Calculated properties

Q: What does optB86b-vdW give for Ti$_{2}$TaCo$_{6}$Al$_{3}$ in Pmm2, no. 25 ((001)-plane biaxial strain: +1.5%, cell clamped out of plane)?
A: The density of electronic states g(E) within roughly 0.4 eV on either side of the Fermi level is 0.773 states/eV per atom, the spin polarisation in the vicinity of the Fermi level is -0.34 % and the largest local spin magnetic moment μ$_{spin}$ is 0.332 μ_B.

Q: What does r²SCAN give for Fe$_{3}$Co$_{2}$Cu$_{7}$ in P$\bar{4}$m2, no. 115?
A: The density of electronic states g(E) within roughly 0.4 eV on either side of the Fermi level is 0.696 states/eV per atom, the spin polarisation in the vicinity of the Fermi level is -64.52 % and the largest local spin magnetic moment μ$_{spin}$ is 3.000 μ_B.

Task: estimate the r²SCAN result for Ta$_{3}$Ru$_{5}$B$_{2}$ in P4/mbm, no. 127 (uniaxially strained by -3.6% along [110]).
Answer: density of electronic states g(E) within roughly 0.4 eV on either side of the Fermi level 0.251 states/eV per atom

Task: estimate the PBEsol result for Ca3Cu2O4Cl2 in I4/mmm (+1% biaxial strain in the (001) plane) (remark: doubtful).
Answer: density of electronic states g(E) within roughly 0.4 eV on either side of the Fermi level 0.155 states/eV per atom

Task: estimate the LDA result for HfZr$_{3}$Se$_{8}$ in Cmmm, no. 65 (remark: doubtful).
Answer: density of electronic states g(E) within roughly 0.4 eV on either side of the Fermi level 0.458 states/eV per atom

Q: What does PBEsol give for PdNiAg$_{2}$ in Pmmm, no. 47 (ferromagnetic configuration) (remark: doubtful)?
A: The density of electronic states g(E) within roughly 0.4 eV on either side of the Fermi level is 0.964 states/eV per atom and the spin polarisation in the vicinity of the Fermi level is -41.41 %.

Q: What does PBEsol give for Ag$_{2}$CuSn in Pm, no. 6 (uniaxially strained by +1.6% along [010])?
A: The density of electronic states g(E) within roughly 0.4 eV on either side of the Fermi level is 0.262 states/eV per atom.

Q: What does r²SCAN give for Mo$_{4}$S$_{7}$Se in R3m, no. 160?
A: The density of electronic states g(E) within roughly 0.4 eV on either side of the Fermi level is 0.586 states/eV per atom.

Task: estimate the r²SCAN result for Ta$_{3}$FeS$_{6}$ in P6$_{3}$22, no. 182 (ferromagnetic configuration).
Answer: density of electronic states g(E) within roughly 0.4 eV on either side of the Fermi level 0.277 states/eV per atom, spin polarisation in the vicinity of the Fermi level 44.52 % and largest local spin magnetic moment μ$_{spin}$ 1.343 μ_B

Q: What does LDA give for AuCuSn$_{2}$ in R3, no. 146 (under biaxial strain of +2% in the (0001) plane)?
A: The density of electronic states g(E) within roughly 0.4 eV on either side of the Fermi level is 0.380 states/eV per atom.

Q: What does PBEsol give for Pb$_{3}$NbZr$_{2}$O$_{9}$ in Cmmm, no. 65 (at 12 gigapascals) (remark: doubtful)?
A: The density of electronic states g(E) within roughly 0.4 eV on either side of the Fermi level is 0.246 states/eV per atom.

Task: estimate the LDA result for MoTe2 in P21/m (+3% biaxial strain in the (001) plane).
Answer: density of electronic states g(E) within roughly 0.4 eV on either side of the Fermi level 0.413 states/eV per atom

Task: estimate the LDA result for ReMoN$_{2}$O$_{2}$ in Pc, no. 7 (at 6 gigapascals).
Answer: density of electronic states g(E) within roughly 0.4 eV on either side of the Fermi level 0.304 states/eV per atom

Task: estimate the r²SCAN result for ZrTi3Nb2N6 in P4/mmm (+4.5% uniaxial strain along [100]).
Answer: density of electronic states g(E) within roughly 0.4 eV on either side of the Fermi level 0.454 states/eV per atom, strain energy per atom 24.52 meV per atom and stress along the uniaxial loading direction (positive for tension) 16.57 GPa

Q: What does LAK give for Be$_{12}$Fe in I4/mmm, no. 139?
A: The density of electronic states g(E) within roughly 0.4 eV on either side of the Fermi level is 0.183 states/eV per atom.

Q: What does PBEsol give for TiNb$_{3}$Ru$_{8}$Al$_{4}$ in R$\bar{3}$m, no. 166 (under biaxial strain of +1.2% in the (0001) plane)?
A: The density of electronic states g(E) within roughly 0.4 eV on either side of the Fermi level is 0.277 states/eV per atom, the strain energy per atom is 4.985 meV per atom and the mean in-plane stress σ$_{∥}$ (positive = tensile) is 4.927 GPa.

Q: What does PBEsol give for Si$_{2}$CGe in P3m1, no. 156 ((0001)-plane biaxial strain: +1%, cell clamped out of plane)?
A: The density of electronic states g(E) within roughly 0.4 eV on either side of the Fermi level is 0.181 states/eV per atom, the strain energy per atom is 2.145 meV per atom and the mean in-plane stress σ$_{∥}$ (positive = tensile) is 2.421 GPa.

Q: What does WC give for TaCrN$_{2}$ in P3m1, no. 156 (spin-paired calculation)?
A: The density of electronic states g(E) within roughly 0.4 eV on either side of the Fermi level is 0.634 states/eV per atom.

Q: What does r²SCAN give for NiGe$_{2}$ in Cmce, no. 64 (under biaxial strain of +2% in the (001) plane)?
A: The density of electronic states g(E) within roughly 0.4 eV on either side of the Fermi level is 0.368 states/eV per atom and the mean in-plane stress σ$_{∥}$ (positive = tensile) is 4.591 GPa.

Task: estimate the GFN1-xTB (tight binding) result for TiMo$_{2}$NbS$_{8}$ in P3m1, no. 156 (under biaxial strain of +1% in the (0001) plane).
Answer: density of electronic states g(E) within roughly 0.4 eV on either side of the Fermi level 0.447 states/eV per atom, strain energy per atom 2.006 meV per atom and mean in-plane stress σ$_{∥}$ (positive = tensile) 1.679 GPa

Task: estimate the rSCAN result for Ti in Fm$\bar{3}$m, no. 225.
Answer: density of electronic states g(E) within roughly 0.4 eV on either side of the Fermi level 1.515 states/eV per atom

Q: What does LDA give for MoVSn$_{2}$Se$_{8}$ in Pm, no. 6 (under biaxial strain of +0.8% in the (001) plane)?
A: The density of electronic states g(E) within roughly 0.4 eV on either side of the Fermi level is 0.430 states/eV per atom.

Task: estimate the r²SCAN result for Pt$_{2}$Ni$_{6}$GeSi$_{7}$ in Pm, no. 6 (under biaxial strain of -1% in the (001) plane).
Answer: density of electronic states g(E) within roughly 0.4 eV on either side of the Fermi level 0.289 states/eV per atom, strain energy per atom 2.548 meV per atom and mean in-plane stress σ$_{∥}$ (positive = tensile) -3.090 GPa

Q: What does LDA give for Nb$_{3}$MoS$_{7}$Se in P3m1, no. 156 (under biaxial strain of +1% in the (0001) plane) (remark: doubtful)?
A: The density of electronic states g(E) within roughly 0.4 eV on either side of the Fermi level is 0.542 states/eV per atom.